pseudomorphic Ag on bare TiN(100)
functional: DFT-PBEsol
remark: the same calculation in r2SCAN+rVV10 missed its lab check on wetting
energy per atom to add monolayer 1 from the unstrained bulk metal (negative if it wets): 0.68 eV
energy per atom to add monolayer 2 from the unstrained bulk metal: -0.06 eV
energy per atom to add monolayer 3 from the unstrained bulk metal: -0.08 eV
change in surface energy from the first monolayer, against the bulk metal: 1.23 J/m²
binding energy per atom of the first monolayer against free atoms (positive if bound): 2.41 eV

isolated neutral Ar–Tc atom pair, collision: head-on, energy: CM frame, electronic state: lowest found
functional: scalar-relativistic CCSD(T)
remark: not checked against measurements
distance of closest approach (at 1000 eV): 0.561 Å
distance of closest approach (at 3000 eV): 0.3833 Å

anatase TiO₂, N on the O site neighboring N on the O site, energetically preferred configuration in each charge state
functional: DFT-r2SCAN
remark: not checked against measurements
relaxation volume (charge +2, Fermi level at the valence band top): 12.5 Å³
relaxation volume (charge +2, Fermi level at the conduction band bottom): 11.4 Å³
slope of the formation energy with tensile biaxial strain in the (001) plane (charge +2, Fermi level at the valence band top): -52 meV/%
slope of the formation energy with tensile strain under uniaxial stress along [100] (charge +2, Fermi level at the valence band top, minimum over orientations): -98 meV/%
slope of the formation energy with tensile strain under uniaxial stress along [100] (charge +2, Fermi level at the valence band top, maximum over orientations): 55 meV/%

CoSi₂ (Fm-3m), Au on the Co site, element-rich limits at μi = μi(pure element) or where a vacancy formation energy reaches zero, other compounds neglected
functional: RPBE on r²SCAN geometries
remark: not checked against measurements
solution energy (Co-rich, Au from bulk Au): 1.86 eV
solution energy (Si-rich, Au from bulk Au): 0.62 eV

amorphous SiO₂ with 4.1 OH/nm², reaction OH* + FC6H4NH2 → C6H5FN* + H2O, cell footprint 1.45 nm², gas pressure set to 10 Pa
functional: transition-state theory on HSE06-D3(BJ)//r²SCAN+rVV10
remark: r2SCAN+rVV10 missed its lab check on sticking probabilities; one patch of a glass that a learned potential made; the slab has a lower form
Arrhenius activation energy of the reaction from the adsorbed state (250 °C): 1.58 eV
log10 of the rate constant of the reaction from the adsorbed state in s⁻¹ (250 °C): -2.6
log10 of the reverse rate constant in s⁻¹ (250 °C): 3.2
log10 of the reaction probability per collision (250 °C): -10.1

gaseous GeCl2(OH)2, name: dichlorodihydroxygermane
functional: ωB97M-V without VV10//ωB97X-D3(BJ)
dipole moment: 0.74 D

hydroxylated m-HfO₂(-111) (2.3 terminal OH nm⁻², 2.3 bridging OH nm⁻²), reaction O-Hf(C5H5)(NMe2)2* + O3 → O-Hf(C5H5)(NMe2)(NMeCH2-OOOH)* (oxidant's insertion; following O-H* + HfCp(NMe2)3 → O-Hf(C5H5)(NMe2)2* + HNMe2; the grafted Hf is bonded to two O of the surface), A = 1.31 nm² per surface cell
functional: transition-state theory on HSE06-D3(BJ)//r²SCAN+rVV10
remark: not checked against measurements; a barrierless path may exist; a higher saddle may lie on the way; an electron probably moves on adsorption; one determinant describes ozone poorly; the surface has already gained unpaired spins
log10 of the rate constant of crossing the barrier in s⁻¹ (from the adsorbed state, 100 °C): -1.9
log10 of the rate constant of crossing the barrier in s⁻¹ (from the adsorbed state, 200 °C): 1.3
log10 of the rate constant of crossing the barrier in s⁻¹ (from the adsorbed state, 300 °C): 3.4
log10 of the rate constant of crossing the barrier in s⁻¹ (from the adsorbed state, 400 °C): 4.9

BaIn (Cmcm), after r2SCAN structural relaxation, unit cell with c < a < b
functional: DFT-r2SCAN
mean Fermi velocity: 5.01 ×10⁵ m/s

rutile TiO₂ with 1 Ti replaced by Al and 1 by Sb in a supercell of 8 formula units, minimum-energy arrangement among those tried, cell and ions relaxed to zero stress, Imm2, a ≤ b along the undistorted rutile axes, single-domain state, fixed cell, 0 K
functional: DFT (LDA)
remark: the same calculation in r2SCAN+rVV10 missed its lab check; functionals disagree on whether it's polar; undoped rutile TiO2 comes out much too soft
permittivity between fields of ±1 MV/cm (along c): 95.7
polarization induced by 1 MV/cm (along c, in the stiffer sense): 8.32 μC/cm²
energy density stored at 1 MV/cm (along c, in the stiffer sense): 4.02 J/cm³
polarization induced by 1 MV/cm (along c, in the softer sense): 8.46 μC/cm²
energy density stored at 1 MV/cm (along c, in the softer sense): 4.09 J/cm³

layered hexagonal AlN doped with 4.17 cat% Sc, held flat, zero stress, one Al₄₆Sc₂N₄₈ special quasirandom structure (SQS)
functional: HSE06 on r²SCAN+rVV10 geometries
remark: not checked against measurements
energy relative to the wurtzite phase: 194.3 meV per formula unit

electron-attachment-induced cleavage of vapor-phase RhBr₃ into neutral RhBr₂ and the atomic bromine anion
functional: PBE0-D3(BJ)//ωB97X-D3(BJ)
remark: not checked against measurements; a ground state's spin is unsure
thermochemical threshold energy at 0 K: -1.54 eV

uncovered (110) face of tungsten, Mo atom (in F4Mo; bonded to 4 F, and to W of the surface) of reacted MoF6 (split into F4Mo (on W) and 2 × F (on W)), coverage = 0.88/nm2
functional: r²SCAN on r²SCAN+rVV10 geometries
remark: other products may be lower
Bader charge of Mo (ground state): 1.44 e
Bader charge of Mo (with the core hole, counting its charge): 1.12 e
local spin moment of Mo (ground state): 0.01 μB
local spin moment of Mo (with the core hole): -1.07 μB
adsorbate's gain of Bader electrons with the core hole (which overstates the charge transfer): 1.21